{"compound": "Ir₃Na₃Se₅S", "space_group": "Cm, No. 8", "method": "GGA-PBEsol", "incompressibility [GPa]": 62}
{"compound": "BaPAs", "space_group": "P2₁/m, No. 11", "method": "SevenNet-0 (machine-learned potential)", "incompressibility [GPa]": 40}
{"compound": "ZrSr₆O₈", "space_group": "Fm-3m, No. 225", "method": "GGA-PBEsol", "incompressibility [GPa]": 93}
{"compound": "SnGe₂SiO₈", "space_group": "C2/m, No. 12", "method": "PET-OMAD-S (machine-learned potential)", "incompressibility [GPa]": 225}
{"compound": "ordered SrBr₀.₂₅Cl₁.₇₅", "space_group": "Pm, No. 6", "method": "PET-OMAD-S+D3(BJ) (machine-learned potential)", "incompressibility [GPa]": 26}
{"compound": "Mo2TiSi3", "space_group": "Amm2", "method": "GGA-PBEsol", "incompressibility [GPa]": 199}
{"compound": "V₃NbC₄", "space_group": "Pmmm, No. 47", "method": "GGA-PBEsol", "incompressibility [GPa]": 320}
{"compound": "Cu3PSe4", "space_group": "P-43m", "method": "GGA-PBEsol", "incompressibility [GPa]": 75}
{"compound": "ScLa₂SbTe₆", "space_group": "Cm, No. 8", "method": "MACE-MPA-0+D3(BJ) (machine-learned potential)", "incompressibility [GPa]": 27}
{"compound": "ZnHg₂MgSe₄", "space_group": "R3m, No. 160", "method": "PET-OMAD-S (machine-learned potential)", "incompressibility [GPa]": 51}
{"compound": "KNaLiAlH6", "space_group": "F-43m", "method": "SevenNet-l3i5 (machine-learned potential)", "incompressibility [GPa]": 37}
{"compound": "Ag₃RbTeSe", "space_group": "P3m1, No. 156", "method": "DFT-LDA", "incompressibility [GPa]": 18}